Computed values

rhombohedral Ca3UO6 in R-3, substitutional Cd on the Ca site (CdCa), 1 in 12 | HSE | calculated largest Eg near the Fermi energy: 4.089 eV | calculated energy gap between occupied and unoccupied states: 4.089 eV
LaCrO4 in P21/c, Cl substituting for O (site 1 of 4), 1 in 16 | HSE12 (remark: doubtful) | calculated largest Eg near the Fermi energy: 2.732 eV
monoclinic CsTlI4 in P2_1/c | SCAN+rVV10 | calculated largest Eg near the Fermi energy: 2.004 eV | calculated energy gap between occupied and unoccupied states: 1.350 eV
wadsleyite (Mg2SiO4) in Imma, Bi substituting for Mg (site 1 of 3), 1 in 8 | DD-r2SCANH (remark: doubtful) | calculated largest Eg near the Fermi energy: 3.491 eV; vs observed: undoped Mg2SiO4 (forsterite, olivine, Pnma): band gap = 8.8 eV (approximate)
wurtzite InN in P63mc | HSE | calculated largest Eg near the Fermi energy: 0.722 eV | calculated energy gap between occupied and unoccupied states: 0.722 eV; vs observed: band gap = 0.7 eV (wurtzite, 298 K, approximate)
SrSiO3 in P-1 | DD-r2SCANH | calculated largest Eg near the Fermi energy: 8.295 eV | calculated energy gap between occupied and unoccupied states: 8.295 eV
LiNbO3-type ZnSnO3 in R3c | DFT-LDA | calculated largest Eg near the Fermi energy: 1.183 eV | calculated energy gap between occupied and unoccupied states: 1.183 eV; vs observed: band gap = 3.4 eV
tetragonal AgCuAsO4 in I-4 | HSE (remark: doubtful: it relaxed to a cell whose proportions differ from the given one's by over 8%) | calculated largest Eg near the Fermi energy: 2.748 eV | calculated energy gap between occupied and unoccupied states: 2.748 eV | maximum site-projected spin moment: 0.789 μ_B